Simulation summary

Crystal; Space group; System; Method; Remark; Result
In5NP4; Imm2; -; DFT (r2SCAN); -; enthalpy of formation -0.25 eV/atom
In2Te5 (indium telluride); C2/m; under uniaxial strain of +0.75% in the [010] direction; rVV10; without LO-TO splitting; maximum zone-center phonon frequency (no LO-TO splitting) 183 cm-1
NaSeO4; P-1; -; hybrid DFT (HSE06); -; calculated VBM–CBM gap 5.54 eV
BiNbO4; C2/c; -; PET-MAD-S 1.6 (machine-learned potential); -; "G_VRH 48.01 GPa; Hill Young's modulus EH 126.8 GPa; Hill-averaged Poisson ratio 0.320; aggregate compressional wave velocity VP 4.859 km/s; vt (polycrystal) 2.498 km/s; Debye temperature derived from elastic moduli 352.8 K"